gas-phase reaction in which the acetylacetonate complex Rh(acac)(CO) oxidatively adds CH$_3$OH to afford RhH(CH$_3$O)(acac)(CO), acac: acetylacetonate by PW6B95-D3(BJ)//ωB97X-D3(BJ) (remark: the same calculation in ωB97M-V missed its lab check on activation energies) -> activation enthalpy ΔH‡ at 298 K for the singlet pathway from isolated reactants 15.7 kJ mol⁻¹
amorphous Al2O3 with 7.2 OH per nm², reaction [C2H3O2]* + WF6 → F* + [C2H3O2]WF5* at a full inhibitor layer of acetic acid (bound by AcOH + OH* → C2H3O2* + H2O; 5.4 per nm²), less one molecule per cell,, 1.11 nm² cell, gas at 10 Pa by transition-state theory on optB88-vdW//r2SCAN+rVV10 (remark: not checked against measurements; one patch of a glass that a learned potential made; the product can fall back, so it assumes a further step that takes 1 s; the reference layer relaxed to a lower form; the slab has a lower form; with estimated vibrations) -> log10(net TOF / s⁻¹) at 250 °C, without competing reactions -12.9, log10(net TOF / s⁻¹) at 400 °C, without competing reactions -13.0, log10(net TOF / s⁻¹) at 550 °C, without competing reactions -13.0
the gas-phase dissociation SiF(OSiH3)⁺ → Si(OSiH3) + F⁺ by ωB97M-V//ωB97X-D3(BJ) (remark: not checked against measurements) -> energy change on dissociation at 0 K 14.50 eV
reaction SiHClBrI⁺(g) → SiHBrI⁺(g) + Cl(g) by ωB97M-V//ωB97X-D3(BJ) (remark: not checked against measurements) -> energy change on dissociation at 0 K 2.32 eV
gas-phase reaction Cu(hfac)2(CO) → Cu(hfac)2 + CO, hfac: hexafluoroacetylacetonato by ωB97M(2)//PBE0-D3(BJ) (remark: this method missed its lab check; a ligand is only loosely held) -> BDE at 298 K 13.9 kJ mol⁻¹
amorphous In-Ga mixed oxide with a molar In-to-Ga ratio of 1:1, In atom (bonded to 5 O at 2.02 to 2.30 Å), defect-free, quenched sample 3 by HSE06 on r2SCAN geometries (remark: such values missed their lab check, which had only other elements; a learned potential made the glass; the sign means little, as η is near 1) -> ¹¹⁵In nuclear quadrupole coupling constant (C_Q) -196 MHz
abstraction transition state of SiH$_2$I$_2$(g) + Cl(g) → SiHI$_2$(g) + HCl(g), doublet path by ωB97X-D3(BJ) -> Si-H distance (breaking bond) 1.48 Å, Mayer bond order of the scissile silicon–hydrogen bond 0.92, bond-forming Cl···H distance 2.67 Å, Cl–H Mayer bond order (forming bond) 0.02
gaseous IrCp(C2H4)(CO), name: carbonyl(cyclopentadienyl)(ethylene)iridium by ωB97M-V//ωB97X-D3(BJ) (remark: the ion is at best metastable) -> C 2p weight in the excess-electron MO of the relaxed anion 44 %, Ir 5d weight in the excess-electron MO of the relaxed anion 23 %, O 2p weight in the excess-electron MO of the relaxed anion 16 %, C 2s weight in the excess-electron MO of the relaxed anion 9 %, excess-electron orbital weight outside the occupied free-atom shells (relaxed anion) 8 %, √⟨r²⟩ of the excess-electron orbital at the anion's equilibrium structure 2.2 Å
gaseous MoO2MeCl, name: chloro(methyl)dioxomolybdenum by ωB97X-D3(BJ) -> energy of zero-point vibrations 1.196 eV, smallest harmonic wavenumber 131 1/cm, highest harmonic vibrational frequency 3166 1/cm
near-interface O vacancy in HfSiO$_4$/Si(001), 5.7 Å into the amorphous HfSiO4 from interface 2, the lower (001) face of Si against HfSiO4, at a site bonded to 2 Si, Fermi level at the VBM of Si, against O2 molecules by HISS (remark: one site in one model; not checked against measurements) -> E$_{form}$(q = +1) 5.94 eV, E$_{form}$(q = 0) 5.23 eV
BC on Si-terminated C54-TiSi$_2$(111) by rev-vdW-DF2 -> nearest surface Si distance from adsorbate B 2.16 Å, nearest surface Ti distance from adsorbate B 2.29 Å, nearest surface Si distance from adsorbate C 1.89 Å, nearest surface Ti distance from adsorbate C 2.28 Å, internal B-C bond length of the adsorbate 1.54 Å
O$_2$(ads) → 2 O(ads) on Pt(111) by harmonic transition-state theory on r2SCAN+rVV10//rev-vdW-DF2 (remark: the same calculation in rev-vdW-DF2 missed its lab check on barriers; may include the slab's own magnetism) -> decadic logarithm of the forward rate coefficient in s⁻¹ at 200 °C 9.6, decadic logarithm of the forward rate coefficient in s⁻¹ at 300 °C 10.2, decadic logarithm of the forward rate coefficient in s⁻¹ at 400 °C 10.7, log10 of the backward rate constant in site⁻¹ s⁻¹ at 300 °C and unit coverages -7.8, log10 of the reactive sticking coefficient at 300 °C 0.0
clean β-Si$_3$N$_4$(0001) slab, C atom (in C5H7O2; bonded to H and 2 C, and to Si of the surface) of reacted acetylacetone (enol) (split into C5H7O2 (on N and Si) and H (on N)), coverage 0.67 per nm² by PBEsol ΔSCF on r2SCAN+rVV10 geometries (remark: its lab check passed, but had no case like this; the surface is metastable, as it has a lower form; other products may be lower) -> E$_B$(C 1s) (adsorbate-free surface E$_{vac}$ = 0, calibrated to one experimental line) 289.98 eV
AlCl3 adsorbed on amorphous InGaZnO4 with 6.9 OH per nm², coverage 0.86 per nm², intact by RPBE-D3//r2SCAN+rVV10 (remark: not checked against measurements; one small patch, and a learned potential made the glass; the surface is metastable, as it has a lower form; a bond of the surface opens) -> E$_{ad}$ referenced to 0.5 Al$_2$Cl$_6$ -1.73 eV
wz-Al$_{0.75}$Sc$_{0.25}$N with a cation-site Ga concentration of 16.7%, (0001) film at -3% biaxial strain, one quasi-random Al28Sc12Ga8N48 cell by DFT (r2SCAN) (remark: not checked against measurements) -> clamped static relative permittivity perpendicular to the c axis 9.06, static k value along c at fixed strain 10.75
gallium monoarsenide (GaAs) (F-43m, #216), ordered substitutional alloy with Sb occupying 1/4 of the As sites, neutral Ga4As3Sb cell of symmetry P-43m by DFT (PBEsol) -> average lattice constant a (per host unit cell) 5.778 Å
N at the coincidence interface of Ru(0001) with N-terminated WC-type TaN(0001), substituting on the most compressed Ru site, one solute atom per 1.01 nm², matched at 16:13 surface cells, rotated by 13.9°, TaN strained by 2.2% and 2.2% by DFT (r2SCAN) (remark: not checked against measurements; an idealized interface, with no sites tried inside the TaN; the solute relaxes over 1 Å off that site) -> energy change on moving the solute from an interstitial site in bulk Ru to the segregation site -0.36 eV
beta-gallia, H$_{\mathrm{i}}$-C$_{\mathrm{O}}$ associate, charge -1, at a 3-fold site of O, Cs symmetry, local vibrational mode: the 4th highest of 4, mainly a stretch of Ga-C by DFT (r2SCAN) (remark: may lie within the host's longitudinal optical band) -> kinetic energy distribution (KED) fraction for the C atom in the defect 0.45, kinetic energy distribution (KED) fraction for the H atom in the defect 0.41, fractional contribution to the mode kinetic energy from a Ga neighbour 1.88 Å away from the C of the defect 0.04
surface dissociation step CH$_4$* + * → CH$_3$* + H* on Co/Si-terminated CoSi(100) by r2SCAN+rVV10//rev-vdW-DF2 (remark: not checked against measurements; the slab's lower magnetic state isn't used) -> reaction energy with each species adsorbed separately 0.09 eV
TS2 for Si–O bond cleavage in Si(OSiH$_3$)F$_2$-OSiH$_3$ (SiO$_2$ cluster model) by aqueous NH$_2$O⁻, 3 further explicit waters, etchant at 1 mol/L, associative path; at this point: Si-O forms by B3LYP-D4/C-PCM -> d(Si–O) for the bond to the leaving group 1.720 Å, imag. freq. (abs. value) 88 1/cm, d(Si–O) of the forming bond 2.705 Å, bond angle between the attacking and departing groups 84 degrees
a-SiO$_2$ (4.1 OH/nm²), band of the Si-H stretch of SiH3 bonded to O (the higher in wavenumber of 2 such; 2 modes per cell) at the reacting site after the step O-H* + SiH3(NiPr2) → O-SiH3* + HNiPr2, 1.5 nm² cell by r2SCAN+rVV10 (remark: not checked against measurements; one small patch, and a learned potential made the glass; the product may have lower forms) -> per-cell infrared absorption intensity for light polarized normal to the surface 63 km/mol
SiHBr$_3$(ads) → SiHBr$_2$(ads) + Br(ads) on Si-terminated TaSi$_2$(10-12) by harmonic transition-state theory on r2SCAN+rVV10//rev-vdW-DF2 (remark: the same calculation in rev-vdW-DF2 missed its lab check on barriers; a lower path, on which other bonds change too, may exist) -> decadic logarithm of the forward rate coefficient in s⁻¹ at 200 °C 8.5, decadic logarithm of the forward rate coefficient in s⁻¹ at 300 °C 9.2, decadic logarithm of the forward rate coefficient in s⁻¹ at 400 °C 9.7, log10 of the backward rate constant in site⁻¹ s⁻¹ at 300 °C and unit coverages -2.0, log10 of the reactive sticking coefficient at 300 °C -3.6
ilmenite-type BaSnO3, stress-free, space group R-3 by r2SCAN+rVV10 (remark: not checked against measurements; the ilmenite-type cell's phonons weren't tested) -> mean barium–ligand distance 2.659 Å, Ba effective coordination number 5.5, mean tin–ligand distance 2.094 Å, Sn effective coordination number 6
aqueous cleavage of the Sn-O bond of Sn(OH)3-OIn(OH)2(H2O) (a cluster model of an oxide of In, Ga, Zn or Sn, such as IGZO or ITO) by F⁻, 3 further explicit waters, etchant at 1 mol/L, a path on which the metal first binds the new group by B3LYP-D4/C-PCM (remark: this method missed its lab check; the metal has fewer neighbors than in many solids, so may react far more easily than its film; the metal may hold too few waters; ωB97M-V's barriers on metals are below measured ones; forms with a further bridge, which can be much lower, were left out) -> Gibbs free energy increase at 25 °C between the two points that define the ωB97M-V barrier 39.4 kJ mol⁻¹
gaseous V(NEt2)4 by PBE0-D3(BJ) -> V-N internuclear separation (center-ligand) 1.863 Å, intrinsic atomic orbital (IAO) charge of the central V atom 1.28 e, QTAIM atomic charge q(V) at the central atom 1.95 e
isolated N⁰–Mn⁰ atom pair, lowest electronic state found, relative to the separate atoms by scalar-relativistic MP2 (remark: not checked against measurements) -> V(r = 0.4 Å) 733.1 eV, V(r = 0.45 Å) 532.6 eV, V(r = 0.5 Å) 385.9 eV, V(r = 0.6 Å) 200.7 eV, V(r = 0.7 Å) 104.0 eV, V(r = 0.8 Å) 55.26 eV
gaseous ZrF⁺, triplet, cation of: zirconium monofluoride by ωB97M-V//ωB97X-D3(BJ) (remark: the singlet is spin-contaminated, so the true gap is probably about twice this) -> ΔE$_{elec}$(singlet − triplet) 0.16 eV
Mo(110) surface with a 1/2 ML (2×1) oxygen overlayer in threefold sites, O atom (in C5MoO5; bonded to C, and to Mo of the surface; O-C 1.25 Å, O-surface Mo 2.17 Å) of reacted Mo(CO)6 (split into C5MoO5 (on Mo and O) and CO (on Mo)), coverage 0.89 per nm² by RPBE ΔSCF on r2SCAN+rVV10 geometries (remark: not checked against measurements; other products may be lower) -> chemical shift ΔE$_b$ of the O 1s photoelectron line against C-bonded O in Mo hexacarbonyl vapour, on adding the substrate's work function before adsorption -3.73 eV
asymmetrical 61° grain boundary (1 -1 0 1)/(8 -3 -5 -7) of hcp Ru by DFT (r2SCAN) -> largest Voronoi-vertex distance to the nearest nucleus 2.19 Å
Cl adatom overlayer on Al/Co-terminated CoAl(110), 0.91 nm² cell by rev-vdW-DF2 (remark: the surface itself rearranges; at best metastable in rev-vdW-DF2; lies above a mixture of thinner and denser layers in rev-vdW-DF2) -> surface work function at 12.1 adsorbates/nm² 6.01 eV, Bader net charge per adsorbed species (mean) at 12.1/nm² -0.70 e
gas-phase dissociative electron attachment e⁻ + Te(OMe)2 → Te(OMe) + OCH3⁻ by ωB97M-V//ωB97X-D3(BJ) (remark: not checked against measurements) -> thermochemical onset at 0 K 0.83 eV
amorphous In-Ga-Zn oxide (In:Ga:Zn = 3:1:1), In atom (with a share of the trapped electrons; neighbours O at 2.11, 2.24, 2.27 and 2.31 Å; nearest metal In at 2.85 Å; 1.9 Å from the defect) at an O vacancy (charge 0; the missing O was bonded to 4 In; nearest metals In at 1.9 Å, In at 2.0 Å, In at 2.6 Å, In at 2.6 Å and In at 3.6 Å) by HSE06 on r2SCAN geometries (remark: such values missed their lab check, which had only other elements; a learned potential made the glass) -> ¹¹⁵In nuclear quadrupole coupling constant (C_Q) 230 MHz, quadrupole asymmetry parameter η 0.70